Calculated properties

1. clean Cu2O(111), surface O atom (bonded to 3 Cu, and to Hf of the adsorbate; 0.1 Å above the adsorbate-free surface's top heavy atom) beside reacted Hf(MeCp)2Me(OMe) (split into C13H17HfO (on O) and CH3 (on Cu)), coverage 0.81 per nm²: r2SCAN+rVV10 (remark: another termination may be more stable; the surface is metastable, as it has a lower form; includes a rearrangement of the slab; other products may be lower) shortest O–Cu bond 1.87 angstrom, distance from O to its farthest bonded Cu neighbor 1.93 angstrom, surface–adsorbate O–Hf bond length 2.09 angstrom